First-principles data

When the (001) face of RhAsS (Pca21) (top layer As, then Rh, from the bulk band edges) is calculated with DFT-HSE06, the IP is 6.34 eV.